Task: estimate the WC result for β-CuPd.
Answer: ⟨v_F⟩ 3.748 10⁵ m/s

Task: estimate the optB88-vdW result for PdS2 (space group P-3m1) (at 3 GPa) (remark: doubtful).
Answer: ⟨v_F⟩ 4.417 10⁵ m/s

Task: estimate the DFT (PBE) result for NbTiSi2 (space group Cmmm) (on the lattice of HfTiSi2) (remark: doubtful).
Answer: ⟨v_F⟩ 3.793 10⁵ m/s

Q: What does DFT (PBEsol) give for L1₁-ordered PtCu?
A: The ⟨v_F⟩ is 7.489 10⁵ m/s and the total energy with respect to the Amm2 structure is -233.5 meV/atom.